| formula | space group | system | theory | remark | result | observed |
|---|---|---|---|---|---|---|
| HfZr5N6 | C2/m, no. 12 | C at the N position (next to 6 Zr), with 16.7% carbon | r2SCAN | - | lattice constant a 16.89 Å; lattice constant b 3.249 Å; lattice constant c 5.639 Å; mean distance from the doped site to its 6 nearest neighbours 2.285 Å; change in volume per atom 1.479 % | - |
| willemite-II trisilicon tetranitride | I-43d, no. 220 | C at the N position, with 3.12% carbon | PBE | - | lattice constant a 6.504 Å; mean distance from the doped site to its 3 nearest neighbours 1.827 Å; change in volume per atom 0.591 % | - |
| InGaAl5As7 | P1, no. 1 | neutral vacancy on the As sublattice (site 3 of 7), 28-atom simulation cell | PBE | doubtful | net spin moment of the cell 0.164 μB; largest spin moment on one atom 0.023 μB | - |
| Al3PAs2 | I-4m2, no. 119 | (100) surface, 7.9 Å thick film | LDA | - | electron affinity 4.54 eV | - |
| AlBNP | Cm, no. 8 | - | PET-MAD-S 1.6 (machine-learned potential) | - | volume 11.9 Å³ per atom | - |
| Ga3PAs2 | Imm2, no. 44 | (100) surface, 5.9 Å thick film | PBE | doubtful: it includes the strain energy of another functional's geometry | surface energy 0.68 J/m² | - |
| α-hafnium metal | - | (10-10) surface, 8.3 Å thick film | r2SCAN | doubtful: it includes the strain energy of another functional's geometry | surface energy 2.08 J/m² | - |
| rock-salt zinc monoxide | Fm-3m, no. 225 | - | PBE+D3(BJ) | - | computed smallest direct gap 2.223 eV | ZnO (P63mc): band gap = 3.4 eV (298 K) |